Computed values

* MoNbS2Se2 (P3m1), ε_biaxial = -0.8%, strain plane (0001): PBE+D3(BJ) electronic DOS in a window of about ±0.4 eV centered on the Fermi energy 0.391 states/eV per atom
* cobalt nickel oxide (CoNi3O4) (Cmmm), Ga(Co), substitution level 1/4: GGA-PBE (remark: doubtful) electronic DOS in a window of about ±0.4 eV centered on the Fermi energy 0.621 states/eV per atom, cell spin magnetic moment 31.7 μ_B
* C15 NaAu2, As(Na), substitution level 1/8: PBE+D3(BJ) (remark: doubtful: the cell isn't fully relaxed) electronic DOS in a window of about ±0.4 eV centered on the Fermi energy 0.283 states/eV per atom
* Fe4Te7S (R3): GGA-PBEsol electronic DOS in a window of about ±0.4 eV centered on the Fermi energy 0.377 states/eV per atom
* Nb2STe3, 2D slab: r²SCAN electronic DOS in a window of about ±0.4 eV centered on the Fermi energy 0.598 states/eV per atom
* Hf2TiCN2 (P3m1), neutral N vacancy (site 1 of 4), 36-atom cell: GGA-PBE electronic DOS in a window of about ±0.4 eV centered on the Fermi energy 0.303 states/eV per atom
* VNb4C2N3 (P-6m2): GGA-PBE electronic DOS in a window of about ±0.4 eV centered on the Fermi energy 0.485 states/eV per atom
* Ti2CN (R-3m), neutral O(i), periodic cell with 28 atoms: GGA-PBE electronic DOS in a window of about ±0.4 eV centered on the Fermi energy 0.295 states/eV per atom